First-principles data

1. HfVSi [#62]: DFT-r2SCAN volume 15.8 Å^3/atom
2. Tm7Ta8MoC16 [P-1]: DFT-r2SCAN theoretical density 12.19 g cm⁻³, ΔE vs. competing phases 21 meV atom⁻¹, density of states at the Fermi level 0.22 per eV per atom
3. (010)-oriented Cu$_2$ZnSiTeSe$_3$ surface [#8]: DFT-r2SCAN surface formation energy 0.49 J m⁻²
4. (0001)-oriented CsPrO$_2$ surface [#194]: DFT-r2SCAN (remark: may be polar) surface formation energy 1.51 J m⁻²
5. Mg28CdZn2GeO32 [I4/mmm]: r²SCANh volume 9.6 Å^3/atom
6. AgCd2GaSe4 [I-42m]: DD-RSH-CAM with spin-orbit coupling theoretical VBM–CBM gap 1.85 eV; vs observed: AgCd2GaSe4 (phase not stated): band gap 1.74 eV (77 K, approximate value)
7. (10$\bar{1}$7)-oriented Hf$_2$Ta$_2$C$_3$ surface [#166]: PET-MAD non-dissociative H$_2$O adsorption energy for structures optimised and evaluated with a machine-learning interatomic potential -1.01 eV
8. Ti3Ni4Zn [R-3m], (01-15) surface, no spin: DFT-r2SCAN surface formation energy 2.03 J m⁻²
9. (100)-oriented luzonite-type In$_3$GaAs$_4$ surface [#215]: RPBE (remark: relaxed again to a volume 9% larger than its try's) CO adsorption energy using the revised PBE functional of Hammer, Hansen and Nørskov -0.03 eV
10. Zr$_2$ReFe$_3$ [#166]: DFT-r2SCAN theoretical density 9.59 g cm⁻³, ΔE vs. competing phases 41 meV atom⁻¹, E$_{coh}$ 5.70 eV/atom, density of states at the Fermi level 0.84 per eV per atom
11. zinc blende GeSi, Zn$_\text{Si}$: the study of a defect (r²SCAN, against HSE06's band edges) ΔH$_f$ of the defect at E$_F$ = E$_{VBM}$ + E$_g$/2 in its most favorable growth limit 1.18 eV
12. (11$\bar{2}$0)-oriented Zr$_{27}$AsTe$_{26}$ surface [#187]: DFT-r2SCAN surface formation energy 1.10 J m⁻²
13. NbFeBe [#74]: DFT-r2SCAN elongation of the Wulff shape 1.01, equilibrium crystal shape (ECS) flatness 1.003, mean surface energy of the equilibrium morphology 2.62 J m⁻², formation energy of a 5 nm nanoparticle 0.132 eV/atom, degree of sphericity of the equilibrium crystal habit 0.98
14. Bi$_8$PdGe$_7$Se$_{20}$ [#8]: r²SCAN+rVV10 formation energy per atom -0.30 eV/atom
15. (023)-oriented Hf$_4$NiN$_2$ surface [#63], spin-unpolarized: DFT-r2SCAN surface formation energy 2.24 J m⁻²
16. Cu2CdSiTeSe3 [Cm]: r²SCAN+rVV10 volume 23.4 Å^3/atom